YMnAl2 (space group Cmcm); DFT-r2SCAN; plasma frequency 3.62 eV; rms electron group velocity at E_F 4.35 ×10⁵ m/s; ρ_0λ product 17.8 ×10⁻¹⁶ Ω m²; ω_p,min 3.28 eV; max. plasma freq. 4.02 eV; electrical resistivity times electron mean free path (ρ·λ) for transport along the best axis 13.2 ×10⁻¹⁶ Ω m²
Mg2AuGe (space group No. 123); DFT-r2SCAN; plasma frequency 9.16 eV; rms electron group velocity at E_F 13.8 ×10⁵ m/s; ρ_0λ product 8.44 ×10⁻¹⁶ Ω m²; ω_p,min 8.09 eV; max. plasma freq. 9.65 eV; electrical resistivity times electron mean free path (ρ·λ) for transport along the best axis 7.74 ×10⁻¹⁶ Ω m²
Pt4CuAl3 (space group No. 139); DFT-r2SCAN; plasma frequency 5.34 eV; rms electron group velocity at E_F 8.97 ×10⁵ m/s; ρ_0λ product 16.7 ×10⁻¹⁶ Ω m²; ω_p,min 4.87 eV; max. plasma freq. 6.17 eV; electrical resistivity times electron mean free path (ρ·λ) for transport along the best axis 12.3 ×10⁻¹⁶ Ω m²
Fe2Co3 (space group No. 12); DFT-r2SCAN; plasma frequency 7.21 eV; rms electron group velocity at E_F 6.20 ×10⁵ m/s; ρ_0λ product 7.52 ×10⁻¹⁶ Ω m²; ω_p,min 7.09 eV; max. plasma freq. 7.31 eV; electrical resistivity times electron mean free path (ρ·λ) for transport along the best axis 7.20 ×10⁻¹⁶ Ω m²
Mn2NiIr9 (space group No. 123); DFT-r2SCAN; plasma frequency 4.40 eV; rms electron group velocity at E_F 3.30 ×10⁵ m/s; ρ_0λ product 9.63 ×10⁻¹⁶ Ω m²; ω_p,min 3.17 eV; max. plasma freq. 4.89 eV; electrical resistivity times electron mean free path (ρ·λ) for transport along the best axis 7.82 ×10⁻¹⁶ Ω m²
CoNi2 (space group No. 12); DFT-r2SCAN; plasma frequency 6.50 eV; rms electron group velocity at E_F 4.54 ×10⁵ m/s; ρ_0λ product 7.28 ×10⁻¹⁶ Ω m²; ω_p,min 6.20 eV; max. plasma freq. 6.84 eV; electrical resistivity times electron mean free path (ρ·λ) for transport along the best axis 6.19 ×10⁻¹⁶ Ω m²
SrLa5As6 (space group C2/m); r²SCAN+rVV10; plasma frequency 2.41 eV; rms electron group velocity at E_F 3.29 ×10⁵ m/s; ρ_0λ product 31.0 ×10⁻¹⁶ Ω m²; ω_p,min 2.35 eV; max. plasma freq. 2.52 eV; electrical resistivity times electron mean free path (ρ·λ) for transport along the best axis 28.0 ×10⁻¹⁶ Ω m²
LaIr6Ge4 (space group P-6m2); DFT-r2SCAN; plasma frequency 2.54 eV; rms electron group velocity at E_F 3.43 ×10⁵ m/s; ρ_0λ product 30.7 ×10⁻¹⁶ Ω m²; ω_p,min 2.27 eV; max. plasma freq. 3.02 eV; electrical resistivity times electron mean free path (ρ·λ) for transport along the best axis 24.8 ×10⁻¹⁶ Ω m²
CuPdS6 (space group No. 2); r²SCAN+rVV10; plasma frequency 1.48 eV; rms electron group velocity at E_F 2.62 ×10⁵ m/s; ρ_0λ product 73.2 ×10⁻¹⁶ Ω m²; ω_p,min 0.84 eV; max. plasma freq. 1.88 eV; electrical resistivity times electron mean free path (ρ·λ) for transport along the best axis 50.5 ×10⁻¹⁶ Ω m²
PrCoC2 (space group No. 9); DFT-r2SCAN; plasma frequency 0.71 eV; rms electron group velocity at E_F 1.28 ×10⁵ m/s; ρ_0λ product 141 ×10⁻¹⁶ Ω m²; ω_p,min 0.51 eV; max. plasma freq. 0.83 eV; electrical resistivity times electron mean free path (ρ·λ) for transport along the best axis 103 ×10⁻¹⁶ Ω m²
Ba2MgAl3Sn4 (space group P-4m2); DFT-r2SCAN; plasma frequency 4.70 eV; rms electron group velocity at E_F 9.40 ×10⁵ m/s; ρ_0λ product 23.1 ×10⁻¹⁶ Ω m²; ω_p,min 0.92 eV; max. plasma freq. 5.72 eV; electrical resistivity times electron mean free path (ρ·λ) for transport along the best axis 15.9 ×10⁻¹⁶ Ω m²
Ba3TaO6 (space group No. 12); DFT-r2SCAN; plasma frequency 0.78 eV; rms electron group velocity at E_F 0.96 ×10⁵ m/s; ρ_0λ product 84.4 ×10⁻¹⁶ Ω m²; ω_p,min 0.65 eV; max. plasma freq. 0.97 eV; electrical resistivity times electron mean free path (ρ·λ) for transport along the best axis 59.3 ×10⁻¹⁶ Ω m²
Mg2AgZn3 (space group R-3m); DFT-r2SCAN; plasma frequency 6.47 eV; rms electron group velocity at E_F 10.6 ×10⁵ m/s; ρ_0λ product 13.2 ×10⁻¹⁶ Ω m²; ω_p,min 6.33 eV; max. plasma freq. 6.54 eV; electrical resistivity times electron mean free path (ρ·λ) for transport along the best axis 12.9 ×10⁻¹⁶ Ω m²
HfZr6Rh2 (space group No. 12); DFT-r2SCAN; plasma frequency 3.35 eV; rms electron group velocity at E_F 3.15 ×10⁵ m/s; ρ_0λ product 14.9 ×10⁻¹⁶ Ω m²; ω_p,min 2.70 eV; max. plasma freq. 4.34 eV; electrical resistivity times electron mean free path (ρ·λ) for transport along the best axis 9.16 ×10⁻¹⁶ Ω m²
MoPd12In3 (space group No. 123); DFT-r2SCAN; plasma frequency 3.24 eV; rms electron group velocity at E_F 3.80 ×10⁵ m/s; ρ_0λ product 19.5 ×10⁻¹⁶ Ω m²; ω_p,min 1.83 eV; max. plasma freq. 3.76 eV; electrical resistivity times electron mean free path (ρ·λ) for transport along the best axis 14.8 ×10⁻¹⁶ Ω m²
ZrAu4Al3 (space group R-3m); DFT-r2SCAN; plasma frequency 4.66 eV; rms electron group velocity at E_F 6.75 ×10⁵ m/s; ρ_0λ product 17.9 ×10⁻¹⁶ Ω m²; ω_p,min 3.84 eV; max. plasma freq. 5.02 eV; electrical resistivity times electron mean free path (ρ·λ) for transport along the best axis 16.1 ×10⁻¹⁶ Ω m²
Hf2CTe (space group No. 194); DFT-r2SCAN; plasma frequency 3.44 eV; rms electron group velocity at E_F 6.77 ×10⁵ m/s; ρ_0λ product 28.8 ×10⁻¹⁶ Ω m²; ω_p,min 2.84 eV; max. plasma freq. 3.71 eV; electrical resistivity times electron mean free path (ρ·λ) for transport along the best axis 24.4 ×10⁻¹⁶ Ω m²
Ti4Ga5Sn (space group No. 83); DFT-r2SCAN; plasma frequency 2.97 eV; rms electron group velocity at E_F 3.83 ×10⁵ m/s; ρ_0λ product 23.9 ×10⁻¹⁶ Ω m²; ω_p,min 2.50 eV; max. plasma freq. 3.17 eV; electrical resistivity times electron mean free path (ρ·λ) for transport along the best axis 21.7 ×10⁻¹⁶ Ω m²
CaMgAgSn2 (space group No. 119); DFT-r2SCAN; plasma frequency 4.36 eV; rms electron group velocity at E_F 9.51 ×10⁵ m/s; ρ_0λ product 25.4 ×10⁻¹⁶ Ω m²; ω_p,min 3.61 eV; max. plasma freq. 4.69 eV; electrical resistivity times electron mean free path (ρ·λ) for transport along the best axis 22.6 ×10⁻¹⁶ Ω m²
Mn2TiSn (space group No. 225); DFT-r2SCAN; plasma frequency 4.03 eV; rms electron group velocity at E_F 3.89 ×10⁵ m/s; ρ_0λ product 13.7 ×10⁻¹⁶ Ω m²; current spin polarisation P 40 %
Sc5NiRh4 (space group No. 123); DFT-r2SCAN; plasma frequency 4.24 eV; rms electron group velocity at E_F 5.04 ×10⁵ m/s; ρ_0λ product 15.3 ×10⁻¹⁶ Ω m²; ω_p,min 3.69 eV; max. plasma freq. 5.16 eV; electrical resistivity times electron mean free path (ρ·λ) for transport along the best axis 11.0 ×10⁻¹⁶ Ω m²
TiPd8Sb2 (space group No. 71); DFT-r2SCAN; plasma frequency 2.64 eV; rms electron group velocity at E_F 4.02 ×10⁵ m/s; ρ_0λ product 32.3 ×10⁻¹⁶ Ω m²; ω_p,min 2.14 eV; max. plasma freq. 3.20 eV; electrical resistivity times electron mean free path (ρ·λ) for transport along the best axis 23.0 ×10⁻¹⁶ Ω m²
HfCoP (space group No. 62); DFT-r2SCAN; plasma frequency 0.95 eV; rms electron group velocity at E_F 2.47 ×10⁵ m/s; ρ_0λ product 149 ×10⁻¹⁶ Ω m²; ω_p,min 0.79 eV; max. plasma freq. 1.11 eV; electrical resistivity times electron mean free path (ρ·λ) for transport along the best axis 107 ×10⁻¹⁶ Ω m²
Y3Pt2Sn4 (space group No. 12); DFT-r2SCAN; plasma frequency 2.72 eV; rms electron group velocity at E_F 4.06 ×10⁵ m/s; ρ_0λ product 29.6 ×10⁻¹⁶ Ω m²; ω_p,min 2.34 eV; max. plasma freq. 3.20 eV; electrical resistivity times electron mean free path (ρ·λ) for transport along the best axis 21.6 ×10⁻¹⁶ Ω m²